Simulation summary

Ag2Ni5Sb (I4/mmm) by OFR2 => density of states within about 0.2 eV of the Fermi level 0.759 states/eV per atom